Calculated properties

SCAN+rVV10 predicts that B4P2AsSb in Amm2 (at 5 GPa) has a volume of 13.1 Å³ per atom.

HSE gives HfPtPdAg in I-4m2 a volume of 16.5 Å³ per atom.